Calculated properties

Crystal & Space group & System & Theory & Remark & Specific surface energy [J/m^2] \\
\hline
rhombohedral Al$_{2}$CTe & R3m, rhombohedral & (11-20) surface plane, thickness t = 5.4 Å & WC & doubtful: it includes the strain energy of another functional's geometry & 0.85 \\
rock-salt ScP & Fm-3m & (110) surface, 11.3 Å film & DFT (LDA) & doubtful: it includes the strain energy of another functional's geometry & 1.82 \\
rutile HfO$_{2}$ & - & (001) surface plane, thickness t = 11.2 Å & DFT-PBEsol & - & 2.08 \\
Fe3Sn & P63/mmc & (0001) surface, 8.5 Å film & SevenNet-0 (machine-learned potential) & - & 1.25 \\
hexagonal ordered Rb$_{3}$P$_{0.5}$As$_{0.5}$ & P-6m2, hexagonal & (11-20) surface plane, thickness t = 12.2 Å & PET-OMAD-S (machine-learned potential) & doubtful: the cells may differ in a second way, such as a distortion that only some of them made, so their differences needn't come from the stated change & 0.17 \\
tetragonal CaFe$_{2}$PAs & I4mm, tetragonal & (100) surface plane, thickness t = 3.8 Å & DFT (LDA) & doubtful & 1.92 \\
rhombohedral InBP$_{2}$ & R3m, rhombohedral & (11-20) surface plane, thickness t = 3.6 Å & PET-MAD-S 1.6 (machine-learned potential) & - & 0.24 \\
LiAsSe2 & Cc & (010) surface, 8.1 Å film & PW91 & doubtful: it includes the strain energy of another functional's geometry & 0.20 \\
rhombohedral GaAlO$_{3}$ & R-3, rhombohedral & (11-20) surface plane, thickness t = 4.9 Å & PW91 & doubtful: it includes the strain energy of another functional's geometry & 1.71 \\
monoclinic ordered CoAs$_{0.5}$Sb$_{0.5}$ & Cm, monoclinic & (010) surface plane, thickness t = 16.4 Å & SevenNet-0 (machine-learned potential) & - & 0.90 \\
rock-salt ScC & - & (001) surface plane, thickness t = 4.6 Å & DFT-PBEsol & - & 1.52 \\
CuPt-ordered GaP$_{0.5}$As$_{0.5}$ & - & (11-20) surface plane, thickness t = 7.8 Å & DFT (LDA) & - & 0.87 \\